DFT results

- orthorhombic ZnZrGe [Pnma, no. 62]: r2SCAN meta-GGA volume per atom 17.1 A^3/atom
- CoInSn [F-43m]: r2SCAN meta-GGA volume per atom 19.4 A^3/atom
- tetragonal InTlNa2Se4 [I-4, no. 82]: r²SCAN+rVV10 volume per atom 30.1 A^3/atom
- TlCe(CO3)2 [C2/c]: r²SCAN+U volume per atom 14.7 A^3/atom